First-principles data

Q: What does r2SCAN give for Be1 Cs2 Mn2 Se4 (space group P42/nnm, tetragonal)?
A: The E(lowest non-altermagnetic order) − E(lowest altermagnetic order) is 0.0 meV per magnetic atom, the mean altermagnetic band splitting is 0.085 eV and the largest altermagnetic band splitting is 0.49 eV.

Q: What does PBE+U give for CoCrO(AsO4) (space group C2/c)?
A: The E(lowest non-altermagnetic order) − E(lowest altermagnetic order) is 1.7 meV per magnetic atom, the mean altermagnetic band splitting is 0.106 eV and the largest altermagnetic band splitting is 0.49 eV.

Task: estimate the r2SCAN result for MnFe2SiN4 (space group Pmn21).
Answer: E(lowest non-altermagnetic order) − E(lowest altermagnetic order) 0.5 meV per magnetic atom, mean altermagnetic band splitting 0.025 eV and largest altermagnetic band splitting 0.13 eV

Q: What does r2SCAN+U give for Fe1 Mn1 O3 (space group Cc, monoclinic)?
A: The E(lowest non-altermagnetic order) − E(lowest altermagnetic order) is 40.7 meV per magnetic atom.

Q: What does r2SCAN give for CuVI3 (space group P63/m)?
A: The E(lowest non-altermagnetic order) − E(lowest altermagnetic order) is -0.1 meV per magnetic atom, the mean altermagnetic band splitting is 0.000 eV, the largest altermagnetic band splitting is 0.00 eV and the current spin polarization P (maximized over direction) is 0.0 %.

Q: What does r2SCAN give for iron(III) fluoride (space group P6322, hexagonal)?
A: The E(lowest non-altermagnetic order) − E(lowest altermagnetic order) is 50.6 meV per magnetic atom, the mean altermagnetic band splitting is 0.075 eV and the largest altermagnetic band splitting is 0.34 eV.

Q: What does r2SCAN give for Ac2 Cu1 O6 Tc1 (space group P21/c, monoclinic)?
A: The E(lowest non-altermagnetic order) − E(lowest altermagnetic order) is 0.6 meV per magnetic atom, the mean altermagnetic band splitting is 0.016 eV and the largest altermagnetic band splitting is 0.09 eV.

Q: What does r2SCAN give for B2 Mn2 O6 Zn1 (space group P21212, orthorhombic)?
A: The E(lowest non-altermagnetic order) − E(lowest altermagnetic order) is 0.7 meV per magnetic atom, the mean altermagnetic band splitting is 0.058 eV and the largest altermagnetic band splitting is 0.29 eV.

Q: What does r2SCAN give for Be1 Mn1 O2 (space group Pna21, orthorhombic)?
A: The E(lowest non-altermagnetic order) − E(lowest altermagnetic order) is 32.2 meV per magnetic atom, the mean altermagnetic band splitting is 0.013 eV and the largest altermagnetic band splitting is 0.10 eV.

Task: estimate the PBE+U result for O3 Ti1 V1 (space group R3c, rhombohedral).
Answer: E(lowest non-altermagnetic order) − E(lowest altermagnetic order) 11.3 meV per magnetic atom and largest altermagnetic band splitting 0.14 eV

Q: What does r2SCAN+U give for NiAs-type MnO (space group P63/mmc)?
A: The E(lowest non-altermagnetic order) − E(lowest altermagnetic order) is 2.4 meV per magnetic atom, the mean altermagnetic band splitting is 0.100 eV and the largest altermagnetic band splitting is 0.76 eV.

Task: estimate the r2SCAN+U result for cobalt titanate (space group R3c, rhombohedral).
Answer: E(lowest non-altermagnetic order) − E(lowest altermagnetic order) 3.7 meV per magnetic atom

Task: estimate the r2SCAN result for F4 Mn1 Sn1 (space group Cc, monoclinic).
Answer: E(lowest non-altermagnetic order) − E(lowest altermagnetic order) 1.8 meV per magnetic atom, mean altermagnetic band splitting 0.024 eV and largest altermagnetic band splitting 0.14 eV